Simulation summary

Formula	Symmetry	System	Functional	Computed surface band gap [eV]
Ag2SnTeS2	Cmc21	(010) surface, ending in 2 Ag over 2 S	r²SCAN+rVV10	0.52
alpha'-Sr2SiO4	Pnma	(100) surface, ending in Sr over O, 2 O, Si and Sr2O2	DFT-r2SCAN	3.49
Ba4Ga4SnSe12	P-421c	(100) surface, ending in Se over Ga and BaSe	r²SCAN+rVV10	1.73
(100)-oriented AlAs3In2 surface	I-4m2	AlAs3In2 termination above AlAs3In2	r²SCAN+rVV10	0.83
(001)-oriented AuGeP surface	C2	Ge termination above Au	DFT-r2SCAN	0.00
(110)-oriented BiLaNi surface	F-43m	BiLaNi termination above BiLaNi	DFT-r2SCAN	0.50
(0001)-oriented CoF6Pt surface	R-3	a half layer of Co termination above 3 F	r²SCAN+U	1.59
(010)-oriented CaFe2LaO6 surface	Pmn21	2 O termination above Ca	DFT-r2SCAN	0.07
Sc2Se3	C2/c	(010) surface, ending in ScSe2 over Sc2Se2	DFT-r2SCAN	0.93
cristobalite-type BAsO4	I-4	(100) surface, ending in O over O	DFT-r2SCAN	4.21
(001)-oriented B2Ca2O5 surface	P21/c	O termination above Ca	DFT-r2SCAN	4.83
Ca2BiVO6	Cmc21	(010) surface, ending in half a plane of O over VO	DFT-r2SCAN	3.25